Calculated properties

compound  symmetry  system  method  remark  result
Fe  Im-3m  in tension along [110], other stresses relaxed  PBEsol  functionals differ widely for this metal  tensile stress (true) at 1% extension 2.89 GPa; tensile stress (true) at 2.5% extension 7.01 GPa; tensile stress (true) at 5% extension 13.1 GPa; tensile stress (true) at 7.5% extension 18.2 GPa; tensile stress (true) at 10% extension 23.2 GPa; tensile stress (true) at 12.5% extension 27.1 GPa
intragranular diffusion of Al in bulk Cu  -  -  RPBE+D4  the same calculation in r2SCAN missed its lab check  Qd, including any defect formation 2.44 eV
near-interface Zn_Si in an a-SiO2/a-InGaZnO4 stack  -  1.0 Å into the amorphous SiO2 from interface 1, at a site bonded to 4 O, Fermi level at the VBM of amorphous InGaZnO4, against hcp Zn and Si  HISS  one site in one model; a hybrid's energy for a metal is a doubtful reference; not checked against measurements  formation energy (q = -1) 10.84 eV
SiBr2CH3 on Si-terminated ZrSi2(021) (cell axes c < a < b)  -  -  rev-vdW-DF2  -  sum of net atomic Bader charges over the adsorbate -0.32 e; Δφ on adsorption at 0.92 nm² per adsorbate -0.36 eV; highest harmonic vibrational frequency of the adsorbate 3024 1/cm
dissociation of adsorbed Si3H8 into adsorbed SiH3SiHSiH3 and H on CO-precovered Co/Si-terminated CoSi(100) (3.4 CO/nm²)  -  slab area 1.17 × 10⁻¹⁴ cm² per cell  RPBE//rev-vdW-DF2  the barrier may be too low, as DFT didn't follow the whole path; the clean surface's value is doubtful; the top lies below the separated reactants or products  TS energy shift, covered minus clean surface, gas-referenced 0.79 eV
(0001)-oriented β-Si3N4 with 6.0 NH2 and 6.0 NH surface species per nm²  -  band of the Si-N stretch of NH2 bonded to Si (the lower in wavenumber of 2 such; one mode per cell) at the reacting site after the step N-HfCl(NH2)2* + NH3 → N-Hf(NH2)3* + HCl (earlier: HfCl4 binds at N-H and loses Cl as HCl, then NH3 replaces the grafted group's Cl with NH2, releasing HCl (twice)), computational cell 1.5 nm² in area  r2SCAN+rVV10  the product may have lower forms  bond length averaged over the stretching bonds 1.745 angstrom; Cartesian force constant of the bonded pair projected onto the bond axis 18.1 eV/Å²
beta-Ga2O3  C2/m  Li on Ga's site next to Zn on Ga's site, in its lowest form at each charge  r2SCAN  the pair may not be bound; its two charges lie on unlike sites or axes; not checked against measurements  (−/2−) CTL above the VBM 0.68 eV; linear pressure coefficient of ε(-1/-2) − E_VBM -8 meV/GPa; pressure coefficient of EC − ε(-1/-2) 53 meV/GPa
gaseous ZnH(OH)  -  name: hydrido(hydroxo)zinc  binary-encounter-Bethe (BEB) theory on Hartree-Fock orbitals with an ωB97M-V threshold  this method missed its lab check  peak total electron-impact ionisation cross-section 5.12 Å²
polar o-Hf0.5Zr0.5O2 with 6.25% of the cations replaced by Er and 1.56% of the O sites left vacant as compensation  -  (001)-oriented film at -2% epitaxial strain, biaxial, one Hf15Zr15Er2O63 special quasirandom structure, uniform switching in which polar layers become spacers and vice versa  PBEsol  not checked against measurements  polarization switching barrier 48.7 meV per formula unit; ΔE between final and initial polarization states, E_final − E_initial, with dopants kept on their original sites 21.9 meV per formula unit; Ps = ΔP/2 along the c axis 54.7 μC/cm²
GaAs  -  tellurium-for-arsenic substitution next to a gallium vacancy (TeAs–VGa), charge -1, spin 1/2, about Cs symmetry, nucleus: As with 3 Ga at 2.42 to 2.45 Å, 3.68 Å from the atom with the most spin, mean of 2 alike  HSE06  sensitive to the k-mesh; the isotropic part lacks core polarization; in a test radical the isotropic part was over 25% off the all-electron value  ⁷⁵As principal hyperfine coupling constant of smallest magnitude 82.1 MHz; arsenic-75 hyperfine tensor eigenvalue with the middle absolute value 83.6 MHz; ⁷⁵As hyperfine principal component Azz (largest in magnitude) 129 MHz
interstitial Al in amorphous As2Se3  -  in the +1 charge state, mean over the most stable site of each cell  r2SCAN  this method missed its lab check; a learned potential made the glass; the guest binds to a flaw of the glass in some cells  nearest-neighbour distance from Al 2.38 angstrom
dissociation of adsorbed AlI3 into adsorbed AlI2 and I on PF3-precovered Al/Ir-terminated IrAl(110) (2.9 PF3/nm²)  -  slab area 1.02 × 10⁻¹⁴ cm² per cell  rev-vdW-DF2  this method missed its lab check on clean surfaces' barriers; the saddle has no imaginary mode on a rigid slab; the layer rearranges into a higher form than its reference, and a lower one may exist  transition-state energy relative to the gas-phase reactant -2.66 eV; TS energy shift, covered minus clean surface, gas-referenced 0.57 eV
ZnO  -  iridium-for-zinc substitution (IrZn), M_tot = 0 μ_B at q = +3, M_tot = 1 μ_B at q = +2  HSE06  such energies were too low in their lab check  Eem^vert (e⁻ capture, initial q = +3) 0.62 eV; vertical optical ionization energy, hole to the valence band, initial charge state +3 1.93 eV
IrSi  Pnma, No. 62  potassium diffusing by the vacancy mechanism, replacing silicon, paired with a silicon vacancy, b the shortest and c the longest axis  PBEsol on r2SCAN geometries  not checked against measurements; may not be converged with the cell's size; the host rearranges differently round the pair and the lone vacancy; in the lowest pair an atom of Ir has filled the Si vacancy and left its own site empty  vacancy–solute binding energy, positive for attraction 2.18 eV
substitutional Pd on the W site in amorphous W50Si20N30  -  averaged over sites  PBEsol on r2SCAN geometries  not checked against measurements; a learned potential made the glass; only 2 sites gave a value; sites were chosen for an easy hop of the host's atom  ΔE‡ for the hop into a neighboring W vacancy 0.58 eV
inward diffusion of F at the Mo(111) surface  -  the most weakly bound atom of an adsorbed layer of 5.8 F atoms/nm² (3 per cell), with the others left on the surface, from its most stable site up to 2.15 Å deep to that 2.15 to 4.3 Å deep  RPBE + harmonic transition-state theory on rescaled rev-vdW-DF2 geometries and vibrations  not checked against measurements  log₁₀ k (T = 200 °C, k in s⁻¹) 9.5; log₁₀ k (T = 300 °C, k in s⁻¹) 10.1; log₁₀ k (T = 400 °C, k in s⁻¹) 10.4
6-atom Fe cluster on the clean buckled-dimer Si(100)-p(2×2) surface  -  minimum-energy surface-parallel geometry  r2SCAN+rVV10  an atom lies within the surface; the lowest form lies wholly beneath the top layer; its magnetic state differs between methods; the flat form isn't level  minimum Fe–Fe distance within the cluster 2.57 angstrom; min. distance to a surface silicon atom 2.29 angstrom; sum of the Hirshfeld spin moments of the cluster atoms 8.1 μB; adhesion energy relative to the free cluster frozen in its supported geometry (positive = bound) 18.08 eV
baddeleyite-type HfO2  -  lanthanum-for-hafnium substitution next to a lutetium-for-hafnium substitution (LaHf–LuHf), charge -1, spin 1/2, about C1 symmetry, nucleus: Hf with 7 O at 2.04 to 2.22 Å, 3.03 Å from the atom with the most spin  HSE06  this charge is never the stable one; the isotropic part lacks core polarization  ¹⁷⁷Hf principal hyperfine coupling constant (smallest in magnitude) -6.27 MHz; hafnium-177 hyperfine interaction tensor eigenvalue with the middle absolute value -6.55 MHz; ¹⁷⁷Hf HFC principal value Aii (greatest in magnitude) -7.44 MHz
the reaction Ru(hfac)2(CO)2* → Ru(hfac)(CO)2* + hfac* on Ru(0001)  -  hfac: hexafluoroacetylacetonate  optB88-vdW//rev-vdW-DF2  the same calculation in rev-vdW-DF2 missed its lab check; the saddle is mainly another motion than the bond's breaking  ETS − EIS, with the adsorbed reactant as initial state 1.17 eV; transition-state energy relative to the gas-phase reactant -2.31 eV
zinc-blende SiC  -  carbon-on-silicon antisite defect next to hydrogen at an interstitial site (C_Si–H_i), 3C polytype, charge 0, spin 1/2, about C3v symmetry, nucleus: H with 1 C at 1.09 Å, part of the defect, 1.65 Å from the atom with the most spin  HSE06  -  A_iso(¹H) -24.4 MHz; ¹H dipolar hyperfine coupling T (A∥ = a_iso + 2T) 19.0 MHz; ∫(ρ↑ − ρ↓) dV over the atom's Voronoi cell 0.042 electrons; s contribution to the site's PAW-sphere spin magnetisation -0.005 electrons; p-orbital spin population in the atom's PAW sphere 0.008 electrons
GaN  -  fluorine-for-nitrogen substitution next to an iron-for-gallium substitution (FN–FeGa), charge +1, Cs symmetry, atom: the defect's F, with 3 Ga as neighbours  HSE06 at r2SCAN's lattice  -  Einstein frequency along the stiffest axis (all other atoms fixed) 282 1/cm
abstraction reaction CoH(PF3)4 + H → Co(PF3)4 + H2 in the gas phase  -  -  ωB97M-V//ωB97X-D3(BJ)  -  quantum tunnelling correction factor at 100 °C from the Eckart model for the highest transition state 1; quantum tunnelling correction factor at 200 °C from the Eckart model for the highest transition state 1; quantum tunnelling correction factor at 300 °C from the Eckart model for the highest transition state 1; quantum tunnelling correction factor at 400 °C from the Eckart model for the highest transition state 1
AlN  -  titanium-for-aluminum substitution next to a zirconium-for-aluminum substitution (TiAl–ZrAl), charge -1, spin 1/2, about Cs symmetry, nucleus: Al with 4 N at 1.85 to 1.91 Å, 4.08 Å from the atom with the most spin, mean of 2 alike  HSE06  the ground state is unsure; the isotropic part lacks core polarization  smallest-magnitude principal value of the ²⁷Al hyperfine tensor -6.99 MHz; aluminum-27 A-tensor principal value ranked second by magnitude -10.7 MHz; principal ²⁷Al hyperfine coupling of largest magnitude -11.9 MHz
diamond(100)(2×1) with a single H on every dimer atom  -  etch step (*C)2(*CH)CH + H2O(g) → (*C)(*CH)CH(OH) + *CH (H2O breaking the C-C back bond), simulation box with 1.01 nm² in-plane area  r2SCAN+rVV10  -  length of the newly formed C–O bond in the product 1.43 angstrom; length of the newly formed C–H bond in the product 1.05 angstrom
ordered Hf0.5Zr0.5O2  Pc, No. 7  scandium-for-hafnium substitution next to a tantalum-for-hafnium substitution (ScHf–TaHf), polar orthorhombic phase, Hf and Zr in alternate (001) planes, charge +1, spin 1/2, about C1 symmetry, nucleus: Hf with 7 O at 2.04 to 2.25 Å, 2.25 Å from the atom with the most spin  PBEsol on HSE06 geometries  -  ∫(ρ↑ − ρ↓) dV over the atom's Voronoi cell -0.009 electrons
gas-phase protolysis MoH2Cp2 + H2O2 → MoH(OOH)Cp2 + H2  -  -  ωB97X-D3(BJ)  -  length of the newly formed Mo–O bond in the first product 2.01 angstrom; Mayer bond order between the newly bonded Mo and O atoms in the first product 0.83; Hirshfeld charge q(Mo) in the first product 0.47 e; second-product H–H separation for the newly formed bond 0.76 angstrom; Mayer bond order of the new H-H bond in the second product 1.00
clean Ir(111) surface  -  band of the antisymmetric C-H stretch of CH2 bonded to two C (2 modes per cell) at the reacting site after the step Ru(EtCp)2 → C14H17Ru* + H* (Ru(EtCp)2 dissociates at a C-H bond of an ethyl's CH3), computational cell 1.0 nm² in area  r2SCAN+rVV10  the product may have lower forms  bond length averaged over the stretching bonds 1.099 angstrom; Cartesian force constant of the bonded pair projected onto the bond axis 28.1 eV/Å²
substitutional Pd atom in the top layer of Ti(0001)  -  -  RPBE on rescaled rev-vdW-DF2 geometries  the same calculation in rev-vdW-DF2 missed its lab check on pure metals; magnetic, but relaxed without spin  E_sub (Pd replacing Ti, solid Pd and Ti as references) -1.47 eV; impurity segregation energy, E(this site) − E(same site type 4.5 Å deep) -0.56 eV
amorphous In-Ga-Zn oxide (In:Ga:Zn = 2:1:2)  -  O atom (bonded to 3 In; 3.00 Å from the defect) at an O vacancy holding one H (charge +1; as H on metal; the missing O was bonded to 2 In and 1 Ga; nearest metals In at 2.0 Å, Ga at 2.0 Å, In at 2.1 Å, Ga at 3.2 Å and Zn at 3.6 Å)  HSE06 on r2SCAN geometries  such values missed their lab check; a learned potential made the glass; includes a lasting rearrangement of the glass  ¹⁷O quadrupole coupling constant (C_Q) 4.22 MHz
TaN  Fm-3m, No. 225  isolated [100] nanowire with a diameter of 0.43 nm, made, wire stoichiometry Ta3N3, 6 atoms in the 1D unit cell  PBEsol on rescaled r2SCAN geometries  -  DOS at EF 0.869 states/(eV atom)
α-In2Se3-type Al2Se3 monolayer  -  in a form that is polar, but stacked as AbBaC, on the polar form's lattice  r2SCAN+rVV10  not checked against measurements  energy relative to the polar phase 0.20 meV per 5-atom cell
amorphous In-Ga-Zn oxide (In:Ga:Zn = 1:3:6)  -  7 In atoms, defect-free, quenched sample 5  r2SCAN with semicore states  such values missed their lab check, which had only other elements; a learned potential made the glass  mean absolute ¹¹⁵In quadrupolar coupling constant C_Q over all sites 223 MHz; mean absolute value of C_Q (e²qQ/h) for ¹¹⁵In in the 3 InO5 polyhedra 228 MHz; mean absolute value of C_Q (e²qQ/h) for ¹¹⁵In in the 4 InO6 polyhedra 219 MHz